First-principles data

With r²SCAN, we obtain for the Be–H complex (Be<sub>Ga</sub>–H<sub>i</sub>) in GaSb (charge 0, C3v symmetry, atom: the defect's H, with 1 Be and 1 Sb as neighbours) an on-site force constant (stiffest axis, with all other atoms held) of 12.3 eV/Å² and a harmonic zero-point energy with H less that with D of 41 meV.
Calculations on the band of the antisymmetric Ge-H stretch of GeH3 bonded to Si (4 modes per cell) at the reacting site after the step Ge2H6(g) → GeH3* + GeH3* (at the two atoms of one dimer (bare Si and bare Si)) on otherwise hydrogen-passivated Si<sub>0.5</sub>Ge<sub>0.5</sub>(001)-2×1 surface (2.5 nm² surface cell) with PBEsol (remark: the product may have lower forms) yield a harmonic wavenumber (intensity-weighted mean) of 2081 cm-1.
Calculations on F at a subsurface interstitial site of Mo(111) (fluorine overlayer of 5.8 atoms/nm² (3 per cell), most loosely bound atom at its most stable interstitial site 2.15–4.3 Å deep, others left adsorbed) with rev-vdW-DF2 (remark: this method missed its lab check on pure metals; reference state: metastable, as a structure with another adatom moved lies lower) yield an energy relative to F on the surface of 5.38 eV.
With r²SCAN+rVV10, we obtain for the band of the symmetric Si-C stretch of CH3 bonded to Si (mixed with the symmetric Si-O stretch of O bonded to two Si; one mode per cell) at the reacting site before the step O-SiMe3* + ZnEt2 → O-ZnEt* + SiMe3Et (earlier: SiMe3(NMe2) binds at O-H and loses NMe2 as HNMe2) on α-cristobalite SiO2(101) with 4.9 single silanols per nm² (1.6 nm² cell) (remark: such values missed their lab check in r2SCAN+rVV10; less sure, as it couples to atoms that were held) a harmonic wavenumber of 600 cm-1 and a harmonic wavenumber with D in place of H of 545 cm-1.
Calculations on an O atom (bonded to 1 In and 2 Ga; 3.24 Å from the defect) at an O vacancy (charge 0; the missing O was bonded to 2 In and 2 Ga; nearest metals Ga at 1.8 Å, In at 1.9 Å, Ga at 2.4 Å, In at 2.6 Å and Ga at 3.4 Å) in low-density a-InGaZnO<sub>4</sub> (ρ = 5.53 g/cm³) with HSE06 on r²SCAN geometries (remark: such values missed their lab check; a learned potential made the glass) yield a quadrupole coupling C_Q of ¹⁷O of 6.33 MHz.
Calculations on Si3Ge (P-4m2) with Te on 3.12% of the Ge sites (3.8×10²⁰ cm⁻³) (ordered alloy, periodic array of neutral dopants, at the undoped r2SCAN lattice, no spin-orbit coupling) with HSE06 on r²SCAN geometries (remark: this method missed its lab check) yield an optical effective mass along c (undoped host with as many electrons in rigid bands) of 0.414 m_e and an optical effective mass perpendicular to c (undoped host with as many electrons in rigid bands) of 0.443 m_e.
With HSE06 on r²SCAN geometries, we obtain for a Zn atom (bonded to 4 O and 1 H; to 4 O without the defect; 1.86 Å from the defect) at an O vacancy with one H 3.6 Å away (charge -1; as H on metal; the missing O was bonded to 4 Zn; the metals nearest to the vacant site are Zn at 1.6 Å, In at 1.6 Å, Zn at 1.9 Å, Zn at 3.3 Å and Zn at 3.5 Å) in amorphous mixed oxide of indium, gallium and zinc in the atomic proportions 1:3:6 (remark: such values missed their lab check; a learned potential made the glass; metals trap two of the electrons, and in HSE06 such forms are almost never as stable as charge +1) a quadrupole coupling C_Q of ⁶⁷Zn of -17.8 MHz.
With ωB97M-V/SMD//B3LYP-D4 with no outer waters, we obtain for aqueous [Sn(HSO4)(H2O)4]⁺ (roughly square pyramidal, singlet, ligand bound by 1 sulfuryl O, protonated at sulfuryl O; ligand, in any protonation state: sulfate) a HOMO energy of -10.305 eV, a LUMO energy (may be a diffuse state) of 0.475 eV, a continuum solvation energy of -503.8 kJ/mol and a dipole moment (about the center of mass) of 26.67 D.
Calculations on an O atom (bonded to 1 Ga and 2 Zn; 3.71 Å from the defect) at an O vacancy holding two H (charge 0; as two H on metals; the missing O was bonded to 2 Ga and 1 Zn; nearest metals Ga at 1.8 Å, Ga at 2.1 Å, Zn at 2.1 Å, Ga at 3.5 Å and Zn at 3.7 Å) in amorphous gallium-zinc oxide (1:1 Ga:Zn) with r²SCAN (remark: such values missed their lab check; a learned potential made the glass) yield a quadrupole coupling C_Q of ¹⁷O of 4.34 MHz and a field-gradient asymmetry η of 0.58.
With RPBE on r²SCAN geometries, we obtain for dissolved Ga in TiC (Fm-3m) (rich limits set by the pure elements or spontaneous vacancies, ignoring other compounds) (remark: the same calculation in r2SCAN missed its lab check) an equilibrium activation energy of diffusion by C vacancies, from its most stable site (Ti-rich) of 2.35 eV and an equilibrium activation energy of diffusion by C vacancies, from its most stable site (C-rich) of 2.85 eV.
Calculations on an O atom (bonded to 1 In, 1 Ga and 1 Zn; 2.81 Å from the defect) at an O vacancy holding two H (charge +2; as one H on metal and a hydroxyl; the missing O was bonded to 3 Ga and 1 Zn; nearest metals Ga at 1.8 Å, Ga at 2.0 Å, Ga at 2.4 Å, Zn at 2.7 Å and Ga at 3.5 Å) in amorphous mixed oxide of indium, gallium and zinc in the atomic proportions 1:4:1 with r²SCAN (remark: not checked against measurements; a learned potential made the glass; without the cell's charged background, about 0.2 eV higher per unit of positive charge; with the core hole its sign may differ) yield an initial-state O 1s binding-energy shift (relative to its element's mean in the defect-free film) of 0.04 eV and an initial-state O 1s binding-energy shift (relative to the same atom without the defect) of -0.03 eV.
With r²SCAN, we obtain for an extra La atom in borosilicate glass with four B to 15 Si (Fermi level at mid-gap) (remark: not checked against measurements; the glass is a bond-switching model) a most stable charge state of 1 e.
Calculations on Sr on La's site in rhombohedral LaAlO3 (R-3c) (in its lowest form at each charge) with DD-r²SCAN (remark: rough, as the host's stress is far from linear; not checked against measurements) yield a lowest principal value of the elastic dipole (positive if it expands the crystal) (charge -1, Fermi level at the valence band top) of -0.4 eV, a middle principal value of the elastic dipole (positive if it expands the crystal) (charge -1, Fermi level at the valence band top) of -0.4 eV and a highest principal value of the elastic dipole (positive if it expands the crystal) (charge -1, Fermi level at the valence band top) of 1.2 eV.
Calculations on the Y–Li complex (Y<sub>Hf</sub>–Li<sub>i</sub>) in monoclinic HfO<sub>2</sub> (charge +1, spin 1/2, about C1 symmetry, nucleus: Li with 5 O at 1.80 to 2.19 Å and 3 Hf at 2.43 to 2.81 Å, part of the defect, 5.15 Å from the atom with the most spin) with HSE06 (remark: a lower, rearranged state exists) yield an isotropic ⁷Li hyperfine coupling a of -0.02 MHz, an axial ⁷Li hyperfine coupling b (A∥ = a + 2b) of 0.20 MHz, a quadrupole coupling eQVzz/h of ⁷Li of 0.23 MHz, a field-gradient asymmetry η of 0.38 and a net spin on the atom (in its Voronoi cell) of 0.000 electrons.
With HSE06 ΔSCF on r²SCAN geometries, we obtain for Ru incorporated on the In sublattice (Ru<sub>In</sub>) in InP (charge +1, atom: P with 1 Ru at 2.27 Å and 3 In at 2.63 Å, 2.3 Å from the defect) (remark: such values missed their lab check, which had only other elements; one k-point can split like atoms by about 0.3 eV) a core-level P 2p binding-energy shift (relative to the perfect crystal) of 0.60 eV.
Calculations on RhCl(CO)2 adsorbed on Si-terminated MnP-type RhSi(011) (axes b < a < c) precovered with 7.6 CH3 per nm² (supercell area of 1.58 nm²) with optB88-vdW//rev-vdW-DF2 (remark: the same calculation in rev-vdW-DF2 missed its lab check on clean surfaces; the surface itself rearranges; the layer rearranges into a higher form than its reference, and a lower one may exist; it may split as it lands; the search may have missed a lower arrangement of the layer) yield a change in adsorption energy from the clean surface (positive if weaker) of 1.60 eV.
Calculations on an ordered monolayer of C6H6O (R-OH → RO* + ½ H2, R = phenyl) on (100) face of bare copper (5.26 molecules/nm², 2 per cell) with rev-vdW-DF2 yield a mean number of bonds to the surface of 3 per molecule and a mean bond length from the molecule's O to the surface's Cu of 2.12 Å.
With r²SCAN+rVV10, we obtain for a Ga DB backed by three N atoms near the interface of SiO<sub>2</sub> with the polar faces of Al<sub>0.25</sub>Ga<sub>0.75</sub>N (0.6 Å into the Al0.25Ga0.75N from interface 1, the metal face, (0001), of Al0.25Ga0.75N against SiO2, total charge 0, reaction: among the atoms of Ga-H + HF, a step that breaks Ga-H and O-H and forms Al-F, Ga-O, Ga-O and H-H) (remark: one path at one site in one model; may include a change elsewhere in the stack; not checked against measurements) an energy of the initial state relative to the neutral passivated site alone and HF in the gas of -1.41 eV and an energy of the final state relative to the neutral passivated site alone and HF in the gas of -0.93 eV.
With rev-vdW-DF2//r²SCAN+rVV10, we obtain for GaAs(110) slab, initially bare, with O surface coverage of 26.6 atoms per square nanometre (1.35 nm² supercell) (remark: a rebuilt layer, which a real surface needn't reach; r2SCAN+rVV10 missed its lab check on level shifts) a shift of the vacuum level from the unmodified surface (against the potential deep in the slab) of -0.01 eV.
With r²SCAN, we obtain for Co<sub>i</sub> diffusion in HfSiO<sub>4</sub> (I4<sub>1</sub>/amd, tetragonal) (path: the lowest for long-range travel along one line, charge 0) (remark: a rival form or path lies close; the supercell may bias an open shell's anisotropy; not checked against measurements) a lowest principal value of the saddle's elastic dipole less the ground state's orientation average (positive if it expands the crystal) of -2.4 eV, a middle principal value of the saddle's elastic dipole less the ground state's orientation average (positive if it expands the crystal) of -0.4 eV and a highest principal value of the saddle's elastic dipole less the ground state's orientation average (positive if it expands the crystal) of 5.2 eV.
With PBEsol + transition-state theory with r²SCAN vibrations, we obtain for a Mo self-interstitial (Mo<sub>i</sub>) in Mo<sub>3</sub>Al<sub>8</sub> (C2/m, monoclinic) (β = 101°) (remark: the same calculation in r2SCAN missed its lab check on diffusion in compounds; its lowest form is Mo on Al's site plus Al interstitial; a lower path may exist) a log10 of the defect's own diffusion coefficient in cm²/s at 300 °C (along a) of -10.0.
Calculations on the gas-phase reaction ReCl<sub>5</sub> + N<sub>2</sub>H<sub>4</sub> → Re(NH<sub>2</sub>NH)Cl<sub>4</sub> + HCl with PW6B95-D3(BJ)//ωB97X-D3(BJ) (remark: the same calculation in ωB97M-V missed its lab check on transition metals' reaction enthalpies; strong spin-orbit coupling is left out) yield a reaction enthalpy at 298 K of -71.4 kJ/mol.
Calculations on Ru(CH2CHCHCH2)(PhEt) adsorbed on Ru(0001) precovered with 7.5 NH per nm² (1.59 nm² cell, PhEt: ethylbenzene) with rev-vdW-DF2 (remark: an adsorbate's ring lies on the surface, and has nearly left its metal; the layer has a lower arrangement that the search missed) yield a shortest bond from adsorbate H to surface Ru of 2.01 Å.
With PBEsol on HSE06 geometries, we obtain for the B–Be complex (B<sub>C</sub>–Be<sub>C</sub>) in cubic diamond (C) (charge 0, spin 1/2, about Cs symmetry, nucleus: C with 4 C at 1.53 to 1.55 Å, 2.41 Å from the atom with the most spin, mean of 2 alike) (remark: probably depends on the cell's size) an isotropic ¹³C hyperfine coupling a of 7.59 MHz, an axial ¹³C hyperfine coupling b (A∥ = a + 2b) of 3.72 MHz and a net spin on the atom (in its Voronoi cell) of 0.025 electrons.